{"compound": "ZrS2", "space_group": "P4_2/nmc", "method": "SCAN", "remark": "doubtful: it includes the strain energy of another functional's geometry", "energy relative to the Fm-3m structure [meV/atom]": -64.07}